Computed values

Compound & System & Method & Remark & Result \\
\hline
freestanding (111)-oriented Hf$_{0.5}$Zr$_{0.5}$O$_2$ thin film 8 cation layers thick, cut from the ferroelectric orthorhombic Pca2_1 phase & P along c, Hf and Zr ordered on alternate planes, F substituted for 4 O per 45 Å² on each face, 2 F per O removed & r²SCAN+rVV10 & not checked against measurements & percent change in the distance between cation planes 1 and 2 with respect to the bulk (counting from the positively polarized surface) 8.3 %; percent change in the distance between cation planes 2 and 3 with respect to the bulk (counting from the positively polarized surface) 0.0 %; percent change in the distance between cation planes 5 and 6 with respect to the bulk (counting from the positively polarized surface) 0.3 %; percent change in the distance between cation planes 6 and 7 with respect to the bulk (counting from the positively polarized surface) -0.3 % \\
freestanding (011)-oriented ZrO$_2$ thin film 6 cation layers thick, cut from the ferroelectric orthorhombic Pca2_1 phase & polar axis along c, clean surfaces & r²SCAN+rVV10 & this method missed its lab check; it may have no barrier to the lower form; only metastable & percent change in the distance between cation planes 1 and 2 with respect to the bulk (counting from the positively polarized surface) -3.8 %; percent change in the distance between cation planes 2 and 3 with respect to the bulk (counting from the positively polarized surface) 2.8 %; percent change in the distance between cation planes 3 and 4 with respect to the bulk (counting from the positively polarized surface) -5.6 %; percent change in the distance between cation planes 4 and 5 with respect to the bulk (counting from the positively polarized surface) 11.8 %; percent change in the distance between cation planes 5 and 6 with respect to the bulk (counting from the positively polarized surface) -17.0 % \\